Calculated properties

formula & system & theory & r2SCAN Boltzmann-transport lattice thermal conductivity κ$_l$ along the best-conducting direction at 80 K [W m-1 K-1] & isotopically pure average lattice thermal conductivity at 80 K (r2SCAN, BTE) [W m-1 K-1] & fractional four-phonon contribution to the inverse lifetime of heat-carrying phonons at 80 K from Boltzmann transport theory at the r2SCAN level [%] & phonon mean free path at which the normalized cumulative κ$_L$ reaches 0.5 (BTE with r2SCAN, T = 80 K) [nm] & phononic thermal conductivity κ$_{ph}$ parallel to the crystallographic a axis at 80 K from the BTE at the r2SCAN level [W m-1 K-1] & r2SCAN lattice thermal conductivity κ$_L$ in the b direction at 80 K from the phonon Boltzmann equation [W m-1 K-1] \\
\hline
R-niobium pentoxide & temperature: 80 & DFT-r2SCAN & 68.09 & 57.79 & 2.9 & 404.5 & 47.12 & 68.09 \\